Compound, Symmetry, System, Theory, Remark, In 3d binding energy shift with respect to the pristine bulk [eV], "Initial-state component of the indium 3d XPS chemical shift, referenced to the defect-free host [eV]", ΔE_B(In 3d) due to final-state effects (vs. the pristine host) [eV]
zinc-blende InP, "F-43m, cubic", "carbon–selenium complex (C_P–Se_P), charge 0, atom: In with 1 C at 2.20 Å, 2 P at 2.58 Å and 1 Se at 2.80 Å, 2.2 Å from the defect", r²SCAN ΔSCF, "such values missed their lab check, which had only other elements; one k-point can split like atoms by about 0.3 eV", 0.04, -0.02, 0.06